Relaxed structures from a DFT study of interstitial Cr in MgZnSe2 (P-4m2)

They can include metastable forms and reference structures, such as a clean host or a free molecule. Learned potentials proposed many of the starting structures, and made any amorphous part.

A periodic cell (1 Cr, 12 Mg, 24 Se and 12 Zn atoms, charge +2, net moment 4 μB), relaxed in DD-RSH-CAM with forces of up to 0.15 eV/Å left:
49
Lattice="-4.0806 -8.1612 -5.8158 4.0806 -8.1612 5.8158 -8.1612 4.0806 5.8158" pbc="T T T"
Zn -6.071 -6.243 -2.934
Zn -2.062 -10.429 -2.65
Zn -1.954 -5.906 -2.675
Se -5.896 -4.123 -1.678
Se -6.139 -8.173 -1.451
Se -2.047 -8.159 -1.506
Se -2.039 -12.424 -1.38
Se -1.977 -3.908 -1.414
Mg -7.891 -4.063 -0.266
Mg -4.111 -8.172 0.047
Mg -4.04 -4.071 0.045
Se -0.001 -10.246 1.427
Se 0.172 -14.467 1.501
Se -4.095 -10.222 1.52
Se -4.134 -6.117 1.508
Se -0.07 -6.101 1.481
Se -8.298 -5.97 1.503
Cr -10.182 -4.091 1.508
Se -8.223 -2.134 1.473
Se -4.078 -2.022 1.509
Se 0.087 -1.93 1.539
Zn -2.015 -10.171 2.844
Zn -6.129 -10.173 2.914
Zn -2.094 -6.129 2.92
Zn -6.143 -6.047 2.928
Zn -6.106 -2.057 2.903
Zn -2.066 -2.016 2.94
Se 1.845 -8.171 4.183
Se -2.102 -8.185 4.297
Se -6.143 -8.122 4.267
Se -2.031 -4.071 4.285
Se -6.118 -4.048 4.324
Se -6.127 -0.011 4.287
Se -6.108 -12.242 4.385
Mg 3.85 -8.217 5.562
Mg -8.089 -8.252 5.836
Mg -4.131 -8.154 5.798
Mg -0.094 -8.156 5.819
Mg -8.134 -4.075 5.826
Mg -4.054 -4.05 5.81
Mg -4.133 0.038 5.829
Mg -0.056 -4.109 5.863
Mg -8.079 0.043 5.868
Se -4.034 -6.114 7.303
Se 0.036 -6.145 7.349
Se -4.08 -2.006 7.327
Zn -6.121 -6.105 8.6
Zn -6.168 -2.056 8.627
Zn -2.012 -6.137 8.732

A periodic cell (1 Cr, 12 Mg, 24 Se and 12 Zn atoms, charge +1, net moment 5 μB), relaxed in DD-RSH-CAM:
49
Lattice="-4.0806 -8.1612 -5.8158 4.0806 -8.1612 5.8158 -8.1612 4.0806 5.8158" pbc="T T T"
Zn -2.032 -10.245 -2.895
Zn -6.065 -6.11 -2.943
Se -2.03 -12.296 -1.528
Se -6.074 -8.202 -1.471
Se -2.041 -8.204 -1.509
Se -6.148 -4.113 -1.536
Se -2.035 -4.129 -1.543
Mg -4.09 -4.206 -0.1
Mg -8.16 -4.137 -0.002
Mg -8.162 -8.208 0.11
Mg -4.011 -8.209 0.056
Mg -0.086 -4.134 0.055
Se -4.088 -2.141 1.418
Se 0.02 -14.331 1.483
Se -4.099 -10.262 1.5
Se -0.002 -10.25 1.484
Se -4.099 -6.153 1.495
Se -0.005 -6.182 1.506
Se -8.159 -6.147 1.527
Se -8.169 -2.091 1.482
Se 0.02 -2.073 1.498
Zn -6.124 -10.252 2.918
Zn -2.04 -10.25 2.861
Zn -6.12 -6.181 2.918
Zn -2.053 -6.173 2.875
Zn -6.177 -2.167 2.894
Zn -10.192 -2.1 2.897
Zn -1.993 -2.142 2.881
Cr -4.101 -0.057 2.891
Se -6.116 -12.286 4.318
Se -6.126 -8.216 4.301
Se -2.082 -8.215 4.258
Se 2.061 -8.217 4.274
Se -6.113 -4.147 4.318
Se -2.063 -4.143 4.287
Se -6.18 -0.055 4.361
Mg -0.015 -8.202 5.665
Mg -0.004 -4.051 5.729
Mg -8.16 -8.205 5.803
Mg -4.09 -8.219 5.795
Mg -8.161 -4.129 5.803
Mg -4.08 -4.132 5.817
Mg -8.165 4.036 5.799
Se -0.014 -6.12 7.243
Se -4.092 -6.183 7.295
Se -4.075 -2.114 7.334
Zn -6.13 -6.169 8.69
Zn -2.113 -6.112 8.72
Zn -6.123 -2.09 8.709

A periodic cell (1 Cr, 12 Mg, 24 Se and 12 Zn atoms, net moment 4 μB), relaxed in DD-RSH-CAM with forces of up to 0.14 eV/Å left:
49
Lattice="-4.0806 -8.1612 -5.8158 4.0806 -8.1612 5.8158 -8.1612 4.0806 5.8158" pbc="T T T"
Zn -6.246 -6.06 -2.98
Cr -3.569 -7.762 -2.918
Se -2.033 -12.371 -1.577
Se -6.028 -8.156 -1.557
Se -6.106 -4.098 -1.509
Se -1.902 -3.869 -1.424
Se -1.99 -8.645 -1.219
Mg -4.011 -4.112 -0.075
Mg -8.076 -8.154 -0.025
Mg -8.138 -4.03 0.025
Mg -4.07 -8.252 0.137
Se -0.326 -14.28 1.214
Se 0.029 -6.094 1.424
Se -4.019 -2.066 1.448
Se 0.032 -10.242 1.487
Se -8.083 -6.119 1.467
Se -4.04 -6.12 1.476
Se -8.044 -1.975 1.475
Se 0.07 -1.963 1.496
Se -4.099 -10.306 1.567
Zn -6.131 -10.238 2.934
Zn -2.008 -10.232 2.887
Zn -10.083 -6.294 2.879
Zn -6.06 -6.114 2.895
Zn -1.988 -6.128 2.852
Zn -2.021 -2.076 2.86
Zn -6.036 -2.021 2.86
Zn -10.071 -1.842 3.014
Se -2.003 -8.164 4.236
Se 1.973 -8.179 4.182
Se -6.098 -12.269 4.322
Se -6.075 -8.162 4.28
Se -6.06 -4.064 4.272
Se -1.981 -4.09 4.257
Se -6.021 0.007 4.288
Mg -8.151 -8.103 5.706
Mg 0.009 -8.183 5.77
Mg -4.015 -8.149 5.766
Mg -8.041 -4.1 5.835
Mg -4.014 -4.074 5.757
Mg 0.046 -4.101 5.778
Mg -8.026 0.058 5.808
Se -4.055 -6.104 7.254
Se -0.094 -6.146 7.265
Se -4.027 -2.045 7.266
Zn -6.086 -6.108 8.636
Zn -6.093 -2.092 8.623
Zn -2.069 -6.12 8.703
Mg -4.16 -4.1 11.439

A periodic cell (1 Cr, 12 Mg, 24 Se and 12 Zn atoms, charge +6), relaxed in DD-RSH-CAM:
49
Lattice="-4.0806 -8.1612 -5.8158 4.0806 -8.1612 5.8158 -8.1612 4.0806 5.8158" pbc="T T T"
Zn -6.437 -6.167 -2.725
Zn -2.01 -6.137 -2.725
Se -6.075 -8.225 -1.562
Se -6.012 -4.097 -1.574
Se -2.082 -12.239 -1.486
Se -2.014 -8.189 -1.497
Se -1.986 -4.075 -1.495
Mg -8.048 -8.162 0.036
Mg -4.064 -8.179 -0.047
Mg -0.01 -8.123 0.01
Mg -7.924 -4.217 0.023
Mg -4.014 -4.153 -0.025
Mg -0.101 -0.26 0.004
Mg -0.198 -12.064 0.081
Se -8.306 -1.97 1.334
Se 0.194 -14.332 1.373
Se -4.077 -2.083 1.448
Se -4.055 -10.171 1.516
Se -4.033 -6.173 1.518
Se -0.001 -10.097 1.604
Se -8.119 -6.157 1.563
Se 0.029 -6.121 1.621
Se 0.043 -2.195 1.589
Zn -6.128 -10.198 2.702
Zn -6.063 -5.777 2.713
Zn -2.049 -2.076 2.815
Zn -2.06 -10.175 2.905
Zn 2.032 -10.212 2.922
Zn -10.154 -6.139 2.916
Zn -2.026 -6.082 2.896
Zn -5.689 -2.037 3.214
Se 2.036 -8.179 4.328
Se -2.017 -8.129 4.296
Se -2.087 -4.066 4.299
Se -6.116 -4.076 4.387
Se -6.042 0.025 4.374
Se -6.062 -12.063 4.477
Se -6.181 -8.334 4.475
Cr -6.099 -10.195 5.826
Mg 0.009 -8.164 5.792
Mg -3.976 -7.876 5.783
Mg -0.053 -4.017 5.766
Mg -8.115 -0.075 5.784
Mg -4.054 -4.035 5.863
Se 0.012 -6.08 7.255
Se -4.11 -2.014 7.344
Se -4.082 -6.017 7.412
Zn -2.009 -6.471 8.485
Zn -6.081 -2.042 8.758

A periodic cell (1 Cr, 12 Mg, 24 Se and 12 Zn atoms, charge +6, net moment 4 μB), relaxed in DD-RSH-CAM:
49
Lattice="-4.0806 -8.1612 -5.8158 4.0806 -8.1612 5.8158 -8.1612 4.0806 5.8158" pbc="T T T"
Zn -6.433 -6.169 -2.719
Zn -2.015 -6.131 -2.723
Se -6.066 -8.242 -1.556
Se -6.001 -4.101 -1.568
Se -2.091 -12.232 -1.508
Se -2.04 -8.198 -1.527
Se -1.99 -4.066 -1.511
Mg -8.051 -8.171 0.02
Mg -4.054 -8.177 -0.033
Mg -0.046 -8.121 -0.028
Mg -7.925 -4.227 0.015
Mg -3.999 -4.155 -0.022
Mg -0.117 -0.238 0.016
Mg -0.199 -12.038 0.064
Se 0.154 -14.305 1.39
Se -4.068 -2.077 1.45
Se -8.266 -1.999 1.374
Se -4.05 -10.178 1.525
Se -4.025 -6.16 1.544
Se 0.046 -2.199 1.544
Se -0.007 -10.072 1.588
Se -8.116 -6.175 1.56
Se 0.037 -6.138 1.612
Zn -6.119 -10.179 2.716
Zn -6.064 -5.781 2.716
Zn -2.035 -2.1 2.8
Zn -2.058 -10.167 2.913
Zn 2.013 -10.194 2.927
Zn -10.171 -6.138 2.898
Zn -2.013 -6.123 2.925
Zn -5.69 -2.048 3.19
Se 2.033 -8.16 4.311
Se -2.017 -8.137 4.328
Se -2.09 -4.067 4.315
Se -6.069 -12.097 4.446
Se -6.128 -4.076 4.385
Se -6.046 0.008 4.368
Se -6.159 -8.274 4.455
Cr -6.102 -10.189 5.824
Mg 0.021 -8.165 5.797
Mg -3.96 -7.896 5.828
Mg -0.043 -4.023 5.781
Mg -8.125 -0.078 5.769
Mg -4.07 -4.042 5.865
Se 0.01 -6.086 7.274
Se -4.098 -2.013 7.343
Se -4.085 -6.009 7.432
Zn -2.012 -6.46 8.504
Zn -6.07 -2.029 8.754

A periodic cell (1 Cr, 12 Mg, 24 Se and 12 Zn atoms, charge +6, net moment 2 μB), relaxed in DD-RSH-CAM with forces of up to 0.11 eV/Å left:
49
Lattice="-4.0806 -8.1612 -5.8158 4.0806 -8.1612 5.8158 -8.1612 4.0806 5.8158" pbc="T T T"
Zn -6.398 -6.172 -2.744
Zn -2.047 -6.129 -2.733
Se -6.075 -8.251 -1.572
Se -6.012 -4.096 -1.574
Se -2.056 -12.211 -1.483
Se -2.05 -8.186 -1.529
Se -2.017 -4.074 -1.524
Mg -4.094 -12.169 -0.045
Mg -8.055 -8.171 0.026
Mg -4.069 -8.195 -0.038
Mg -7.938 -4.231 0.012
Mg -4.017 -4.157 -0.024
Mg -0.117 -0.269 0.028
Mg -0.173 -12.001 0.08
Se 0.131 -14.305 1.386
Se -4.072 -2.087 1.434
Se -8.287 -2.009 1.373
Se -4.046 -10.175 1.534
Se -8.126 -6.171 1.548
Se -4.043 -6.183 1.51
Se 0.006 -10.009 1.608
Se 0.043 -2.255 1.571
Se 0.061 -6.113 1.667
Zn -6.132 -10.204 2.704
Zn -6.078 -5.811 2.714
Zn -2.054 -2.101 2.797
Zn -2.055 -10.16 2.924
Zn -10.158 -6.148 2.921
Zn -2.062 -6.106 2.903
Zn 2.039 -10.172 2.957
Zn -5.702 -2.047 3.178
Se 2.049 -8.16 4.329
Se -2.015 -8.113 4.332
Se -2.079 -4.083 4.328
Se -6.111 -4.082 4.367
Se -6.038 0.009 4.352
Se -6.083 -12.113 4.456
Se -6.154 -8.282 4.454
Mg -8.198 -4.014 5.748
Mg -8.134 -0.088 5.706
Cr -6.119 -10.197 5.82
Mg 0.041 -8.148 5.798
Mg -3.967 -7.916 5.843
Mg -4.074 -4.047 5.88
Se 0.016 -6.071 7.268
Se -4.099 -2.017 7.326
Se -4.082 -6.024 7.423
Zn -2.004 -6.438 8.502
Zn -6.007 -2.017 8.831

A periodic cell (1 Cr, 12 Mg, 24 Se and 12 Zn atoms, charge +1, net moment 5 μB), relaxed in HSE06:
49
Lattice="-4.0806 -8.1612 -5.8158 4.0806 -8.1612 5.8158 -8.1612 4.0806 5.8158" pbc="T T T"
Zn -2.089 -10.322 -2.921
Zn -6.128 -6.168 -2.939
Zn -2.106 -6.121 -2.91
Se -6.111 -8.209 -1.558
Se -6.099 -4.135 -1.557
Se -2.033 -12.306 -1.516
Se -2.1 -8.217 -1.464
Se -2.037 -4.129 -1.514
Mg -8.175 -4.121 -0.151
Mg 0 -12.292 0.001
Mg -4.087 -4.126 -0.016
Mg -0.001 -4.138 -0.002
Mg -4.17 -8.213 0.06
Mg -0.002 -8.208 0.11
Se -8.17 -6.221 1.427
Se -8.176 -2.041 1.439
Se -0.008 -14.343 1.497
Se -4.082 -10.264 1.519
Se 0.005 -10.275 1.534
Se -4.062 -6.151 1.516
Se 0.001 -6.146 1.543
Se -4.061 -2.091 1.499
Se -0.004 -2.091 1.501
Zn -6.131 -10.252 2.871
Zn -2.041 -10.251 2.896
Zn 2.035 -10.254 2.92
Zn -6.081 -6.214 2.877
Zn -2.032 -6.165 2.923
Zn 2.039 -6.182 2.92
Cr -8.182 -4.139 2.891
Zn -2.031 -2.1 2.899
Zn -6.07 -2.036 2.869
Se -6.163 -12.294 4.242
Se -6.145 -8.219 4.267
Se -2.028 -8.215 4.273
Se 2.035 -8.217 4.289
Se -6.075 -4.12 4.332
Se -2.041 -4.123 4.291
Se -6.15 -0.036 4.261
Mg -4.083 -8.131 5.724
Mg -4.088 -0.128 5.71
Mg 0 -8.207 5.804
Mg -0.001 -4.129 5.801
Mg -8.17 4.023 5.799
Mg -4.008 -4.129 5.875
Se -4.101 -6.184 7.331
Se 0.002 -6.169 7.313
Se -4.101 -2.07 7.327
Zn -2.038 -6.168 8.673

A periodic cell (1 Cr, 12 Mg, 24 Se and 12 Zn atoms, charge +1, net moment 5 μB), relaxed in DD-RSH-CAM:
49
Lattice="-4.0806 -8.1612 -5.8158 4.0806 -8.1612 5.8158 -8.1612 4.0806 5.8158" pbc="T T T"
Zn -2.098 -10.33 -2.921
Zn -6.129 -6.169 -2.939
Zn -2.113 -6.114 -2.911
Se -2.033 -12.31 -1.498
Se -6.115 -8.209 -1.542
Se -2.1 -8.218 -1.454
Se -6.099 -4.136 -1.541
Se -2.036 -4.126 -1.498
Mg -8.176 -4.121 -0.151
Mg 0 -12.293 0.001
Mg -4.085 -4.125 -0.016
Mg -4.167 -8.215 0.056
Mg -0.001 -8.208 0.11
Se -8.17 -6.222 1.417
Se -8.176 -2.039 1.427
Se -0.011 -14.344 1.48
Se -4.084 -10.263 1.505
Se 0.005 -10.275 1.518
Se -4.059 -6.154 1.498
Se 0.002 -6.146 1.528
Se -4.059 -2.09 1.483
Se -0.008 -2.09 1.483
Zn -6.133 -10.252 2.872
Zn -2.041 -10.25 2.895
Zn 2.037 -10.253 2.919
Zn -6.074 -6.222 2.878
Zn -2.031 -6.164 2.924
Zn 2.04 -6.183 2.919
Cr -8.181 -4.138 2.891
Zn -2.03 -2.099 2.899
Zn -6.065 -2.028 2.87
Se -6.162 -12.294 4.257
Se -6.143 -8.222 4.285
Se -2.03 -8.215 4.289
Se 2.034 -8.218 4.302
Se -6.074 -4.12 4.343
Se -2.04 -4.123 4.307
Se -6.148 -0.032 4.278
Mg -4.084 -8.132 5.728
Mg -4.089 -0.126 5.715
Mg 0.001 -8.206 5.803
Mg 0 -4.129 5.803
Mg -8.161 -0.056 5.814
Mg -8.172 4.023 5.796
Mg -4.011 -4.129 5.871
Se -4.1 -6.182 7.315
Se -0.001 -6.169 7.299
Se -4.1 -2.072 7.31
Zn -2.04 -6.168 8.674

A periodic cell (1 Cr, 12 Mg, 24 Se and 12 Zn atoms, charge +2, atomic moments summing to 3.4 μB), relaxed in HSE06 with forces of up to 0.11 eV/Å left:
49
Lattice="-4.0806 -8.1612 -5.8158 4.0806 -8.1612 5.8158 -8.1612 4.0806 5.8158" pbc="T T T"
Zn -6.076 -6.247 -2.93
Zn -2.068 -10.408 -2.659
Zn -1.945 -5.929 -2.681
Se -5.902 -4.124 -1.689
Se -6.142 -8.177 -1.462
Se -2.046 -8.162 -1.498
Se -2.039 -12.405 -1.407
Se -1.979 -3.928 -1.443
Mg -7.9 -4.057 -0.265
Mg -4.039 -4.073 0.04
Mg -4.116 -8.173 0.053
Se -0.001 -10.251 1.442
Se 0.176 -14.477 1.516
Se -4.096 -10.225 1.535
Se -4.134 -6.115 1.52
Se -0.068 -6.098 1.496
Se -8.303 -5.959 1.515
Cr -10.177 -4.087 1.521
Se -8.215 -2.13 1.483
Se -4.078 -2.025 1.52
Se 0.083 -1.93 1.548
Zn -2.017 -10.172 2.845
Zn -6.129 -10.171 2.915
Zn -2.095 -6.13 2.918
Zn -6.141 -6.041 2.929
Zn -6.103 -2.059 2.905
Zn -2.068 -2.018 2.941
Se 1.854 -8.172 4.173
Se -2.1 -8.184 4.282
Se -6.145 -8.118 4.25
Se -2.032 -4.073 4.272
Se -6.117 -4.048 4.313
Se -6.129 -0.013 4.273
Se -6.106 -12.239 4.373
Mg 3.862 -8.221 5.565
Mg -8.09 -8.255 5.831
Mg -4.132 -8.152 5.795
Mg -0.09 -8.156 5.817
Mg -8.129 -4.076 5.833
Mg -4.054 -4.05 5.812
Mg -4.138 0.041 5.829
Mg -0.054 -4.107 5.859
Mg -8.083 0.042 5.862
Se -4.034 -6.114 7.318
Se -4.081 -2.004 7.34
Se 0.034 -6.144 7.361
Zn -6.121 -6.106 8.601
Zn -6.168 -2.054 8.629
Zn -2.012 -6.136 8.738

A periodic cell (1 Cr, 12 Mg, 24 Se and 12 Zn atoms, charge +1, atomic moments summing to 3.9 μB), relaxed in HSE06:
49
Lattice="-4.0806 -8.1612 -5.8158 4.0806 -8.1612 5.8158 -8.1612 4.0806 5.8158" pbc="T T T"
Zn -2.031 -10.248 -2.894
Zn -6.072 -6.116 -2.943
Se -6.15 -4.115 -1.553
Se -2.031 -4.129 -1.557
Se -2.029 -12.297 -1.54
Se -6.077 -8.202 -1.482
Se -2.041 -8.205 -1.523
Mg -4.089 -4.209 -0.107
Mg -8.16 -4.136 -0.002
Mg -8.163 -8.207 0.11
Mg -4.01 -8.207 0.058
Mg -0.089 -4.13 0.061
Se -4.088 -2.142 1.424
Se 0.017 -14.331 1.499
Se -4.1 -10.263 1.513
Se -0.002 -10.248 1.496
Se -0.004 -6.181 1.518
Se -8.159 -6.145 1.541
Se -4.099 -6.15 1.509
Se -8.166 -2.09 1.499
Se 0.016 -2.069 1.517
Zn -6.124 -10.254 2.92
Zn -2.04 -10.248 2.86
Zn -6.121 -6.183 2.919
Zn -2.052 -6.172 2.873
Zn -6.17 -2.163 2.894
Zn -10.193 -2.101 2.898
Zn -2.002 -2.137 2.881
Cr -4.106 -0.065 2.89
Se -2.082 -8.213 4.244
Se -6.115 -12.291 4.302
Se -6.124 -8.218 4.29
Se 2.062 -8.217 4.261
Se -6.112 -4.145 4.301
Se -2.064 -4.14 4.271
Se -6.181 -0.056 4.353
Mg -0.015 -8.202 5.664
Mg -0.004 -4.05 5.726
Mg -8.159 -8.205 5.804
Mg -4.088 -8.217 5.799
Mg -8.16 -4.127 5.801
Mg -4.079 -4.129 5.817
Mg -8.165 4.037 5.8
Se -4.089 -6.181 7.311
Se -0.013 -6.123 7.253
Se -4.075 -2.113 7.348
Zn -6.13 -6.168 8.69
Zn -2.106 -6.121 8.72
Zn -6.122 -2.091 8.709

A periodic cell (1 Cr, 12 Mg, 24 Se and 12 Zn atoms, atomic moments summing to 3.3 μB), relaxed in HSE06 with forces of up to 0.12 eV/Å left:
49
Lattice="-4.0806 -8.1612 -5.8158 4.0806 -8.1612 5.8158 -8.1612 4.0806 5.8158" pbc="T T T"
Zn -6.243 -6.061 -2.981
Cr -3.566 -7.762 -2.92
Se -2.03 -12.368 -1.59
Se -6.022 -8.157 -1.576
Se -6.108 -4.099 -1.52
Se -1.904 -3.89 -1.454
Se -1.993 -8.636 -1.232
Mg -4.009 -4.113 -0.078
Mg -8.072 -8.153 -0.026
Mg -8.142 -4.028 0.03
Mg -4.071 -8.248 0.133
Se -0.325 -14.284 1.232
Se 0.028 -6.09 1.438
Se 0.028 -10.239 1.497
Se -8.086 -6.12 1.483
Se -4.04 -6.118 1.489
Se -4.02 -2.067 1.459
Se -8.047 -1.975 1.496
Se 0.066 -1.96 1.512
Se -4.096 -10.302 1.575
Zn -6.127 -10.24 2.932
Zn -2.009 -10.232 2.888
Zn -10.087 -6.286 2.882
Zn -6.06 -6.114 2.895
Zn -1.99 -6.128 2.853
Zn -2.023 -2.077 2.859
Zn -6.036 -2.016 2.86
Zn -10.086 -1.867 3.007
Se -2.003 -8.164 4.226
Se 1.98 -8.18 4.172
Se -1.981 -4.09 4.245
Se -6.097 -12.271 4.307
Se -6.074 -8.163 4.266
Se -6.057 -4.062 4.257
Se -6.02 0.01 4.276
Mg -8.148 -8.105 5.709
Mg -4.016 -8.151 5.77
Mg 0.012 -8.182 5.77
Mg -8.039 -4.094 5.833
Mg -4.014 -4.074 5.759
Mg 0.047 -4.1 5.778
Mg -8.029 0.061 5.804
Se -4.058 -6.104 7.27
Se -0.091 -6.145 7.279
Se -4.027 -2.044 7.281
Zn -6.09 -6.109 8.637
Zn -6.094 -2.091 8.625
Zn -2.069 -6.119 8.7
Mg -4.154 -4.099 11.445

A periodic cell (1 Cr, 12 Mg, 24 Se and 12 Zn atoms, charge +4, atomic moments summing to 1.9 μB), relaxed in HSE06:
49
Lattice="-4.0806 -8.1612 -5.8158 4.0806 -8.1612 5.8158 -8.1612 4.0806 5.8158" pbc="T T T"
Zn -2.092 -10.196 -2.883
Zn -2.056 -6.129 -2.678
Zn -6.507 -6.152 -2.648
Se -6.046 -4.082 -1.553
Se -2.131 -12.238 -1.55
Se -6.119 -8.214 -1.548
Se -2.074 -8.192 -1.496
Se -2.033 -4.06 -1.502
Mg -0.242 -12.067 0.017
Mg -8.097 -8.182 0.036
Mg -4.116 -8.161 0.005
Mg -7.976 -4.24 0.021
Mg -4.039 -4.15 0.024
Mg -0.037 -4.122 0.048
Mg -0.201 -0.197 -0.01
Mg -0.09 -8.129 0.067
Se 0.147 -14.297 1.386
Se -8.339 -2.018 1.385
Se -4.077 -10.195 1.518
Se -0.027 -6.118 1.544
Se -4.089 -2.056 1.464
Se -0.01 -2.095 1.542
Se -0.04 -10.159 1.562
Se -8.172 -6.173 1.588
Se -4.057 -6.164 1.553
Zn -6.145 -10.206 2.691
Zn -6.09 -5.735 2.677
Zn -2.075 -10.16 2.917
Zn 1.959 -10.207 2.944
Zn -2.011 -6.089 2.948
Zn 1.981 -6.111 2.912
Zn -2.06 -2.094 2.865
Zn -5.68 -2.047 3.222
Se 1.98 -8.155 4.257
Se -2.03 -8.145 4.288
Se -2.111 -4.064 4.295
Se -6.17 -8.324 4.449
Se -6.179 -4.074 4.387
Se -6.117 0.005 4.378
Se -6.117 -12.085 4.452
Cr -6.143 -10.199 5.825
Mg -0.008 -8.163 5.792
Mg -3.956 -7.942 5.806
Mg -4.074 -4.061 5.846
Mg -0.078 -4.014 5.763
Se -0.022 -6.079 7.279
Se -4.126 -6.05 7.417
Se -4.144 -2.037 7.353
Zn -2.043 -6.511 8.469

A periodic cell (1 Cr, 12 Mg, 24 Se and 12 Zn atoms, charge +6), relaxed in HSE06:
49
Lattice="-4.0806 -8.1612 -5.8158 4.0806 -8.1612 5.8158 -8.1612 4.0806 5.8158" pbc="T T T"
Zn -6.578 -6.172 -2.612
Zn -1.989 -6.135 -2.518
Se -6.076 -8.223 -1.574
Se -5.988 -4.098 -1.582
Se -2.102 -12.25 -1.548
Se -2.026 -8.237 -1.501
Se -1.978 -4.029 -1.507
Mg -8.039 -8.17 0.021
Mg -4.095 -8.146 -0.012
Mg -7.857 -4.263 0.027
Mg -3.994 -4.162 0.03
Mg -0.194 -0.283 -0.035
Mg -0.298 -12.048 0.076
Mg -0.035 -8.127 0.072
Mg 0.026 -4.139 0.054
Se -8.373 -1.949 1.298
Se 0.31 -14.344 1.361
Se -4.064 -2.062 1.445
Se -3.991 -10.189 1.513
Se 0.01 -10.156 1.582
Se -8.116 -6.165 1.592
Se -4.013 -6.176 1.551
Se 0.006 -6.127 1.551
Se 0.048 -2.109 1.561
Zn -6.097 -10.193 2.527
Zn -6.026 -5.647 2.636
Zn -2.042 -2.094 2.841
Zn -2.017 -10.161 2.946
Zn 2.011 -10.188 2.93
Zn -10.187 -6.149 2.916
Zn -1.979 -6.07 2.936
Zn 1.983 -6.12 2.933
Zn -5.541 -2.061 3.283
Se 2.012 -8.155 4.259
Se -1.993 -8.141 4.274
Se -2.084 -4.054 4.275
Se -6.131 -4.078 4.405
Se -6.068 -0.008 4.384
Se -6.054 -11.985 4.496
Se -6.208 -8.42 4.483
Mg -3.933 -7.793 5.701
Mg -0.07 -4.012 5.747
Cr -6.092 -10.199 5.824
Mg 0.02 -8.163 5.798
Mg -4.02 -4.04 5.846
Se 0 -6.069 7.26
Se -4.083 -6.034 7.427
Se -4.142 -2.017 7.373
Zn -1.999 -6.639 8.398

A periodic cell (1 Cr, 12 Mg, 24 Se and 12 Zn atoms, charge +6, atomic moments summing to 3.3 μB), relaxed in HSE06:
49
Lattice="-4.0806 -8.1612 -5.8158 4.0806 -8.1612 5.8158 -8.1612 4.0806 5.8158" pbc="T T T"
Zn -6.466 -6.163 -2.696
Zn -2.007 -6.132 -2.743
Se -6.071 -8.229 -1.572
Se -6.002 -4.096 -1.58
Se -2.097 -12.238 -1.527
Se -2.028 -8.193 -1.538
Se -1.976 -4.073 -1.527
Mg -8.05 -8.172 0.019
Mg -4.055 -8.17 -0.03
Mg -0.038 -8.128 -0.008
Mg -7.924 -4.227 0.014
Mg -3.994 -4.154 -0.021
Mg -0.116 -0.228 0.01
Mg -0.201 -12.051 0.057
Se 0.172 -14.306 1.396
Se -8.28 -2 1.373
Se -4.062 -10.175 1.536
Se -4.054 -2.072 1.459
Se -0.005 -10.101 1.593
Se -8.116 -6.172 1.574
Se -4.023 -6.155 1.557
Se 0.027 -6.147 1.604
Se 0.048 -2.174 1.558
Zn -6.12 -10.172 2.744
Zn -6.059 -5.754 2.702
Zn -2.034 -2.094 2.816
Zn -2.057 -10.171 2.907
Zn 2.009 -10.194 2.93
Zn -10.17 -6.137 2.909
Zn -1.997 -6.121 2.94
Zn -5.661 -2.047 3.195
Se 2.03 -8.16 4.295
Se -2.023 -8.148 4.302
Se -2.091 -4.071 4.282
Se -6.066 -12.08 4.44
Se -6.123 -4.069 4.371
Se -6.047 -0.003 4.359
Se -6.155 -8.288 4.455
Cr -6.102 -10.19 5.821
Mg 0.009 -8.168 5.794
Mg -3.952 -7.901 5.828
Mg -0.057 -4.024 5.784
Mg -8.12 -0.078 5.797
Mg -4.062 -4.03 5.86
Se -0.004 -6.088 7.285
Se -4.085 -6.007 7.438
Se -4.097 -2.009 7.37
Zn -2.019 -6.492 8.492
Zn -6.094 -2.036 8.751

A periodic cell (12 Mg, 24 Se and 12 Zn atoms), relaxed in DD-RSH-CAM:
48
Lattice="-4.0806 -8.1612 -5.8158 4.0806 -8.1612 5.8158 -8.1612 4.0806 5.8158" pbc="T T T"
Zn -6.057 -6.022 -2.947
Se -2.066 -12.173 -1.514
Se -6.106 -8.096 -1.518
Se -2.066 -8.091 -1.515
Se -6.106 -4.014 -1.516
Se -2.065 -4.009 -1.515
Mg -0.048 -12.239 0.005
Mg -4.1 -8.177 0.036
Mg -0.048 -8.158 0.005
Mg -8.15 -4.133 -0.035
Mg -4.099 -4.097 0.037
Mg -0.048 -4.078 0.005
Se 0.036 -14.272 1.493
Se 0.036 -10.191 1.493
Se -8.143 -6.171 1.472
Se 0.036 -6.111 1.494
Se -8.142 -2.09 1.473
Se 0.038 -2.03 1.493
Se -4.097 -10.217 1.555
Se -4.097 -6.137 1.555
Se -4.099 -2.056 1.555
Zn -1.977 -10.102 2.87
Zn -10.135 -6.019 2.871
Zn -1.977 -6.021 2.87
Zn -10.135 -1.937 2.87
Zn -1.977 -1.942 2.866
Zn -6.186 -10.319 2.96
Zn -6.185 -6.239 2.96
Zn -6.186 -2.156 2.963
Se -6.157 -12.343 4.345
Se -6.157 -8.263 4.344
Se -2.026 -8.094 4.3
Se 2.015 -8.091 4.302
Se -6.157 -4.182 4.344
Se -2.026 -4.013 4.299
Se -6.157 -0.099 4.345
Mg -4.069 -8.214 5.781
Mg 4.032 -8.158 5.821
Mg -4.069 -4.133 5.781
Mg -4.069 -0.053 5.781
Mg -0.019 -8.177 5.853
Mg -0.019 -4.097 5.853
Se -4.063 -6.171 7.288
Se -4.062 -2.09 7.288
Se -0.016 -6.137 7.371
Zn -6.055 -6.017 8.686
Zn -6.055 -1.938 8.686
Zn -2.105 -6.237 8.776
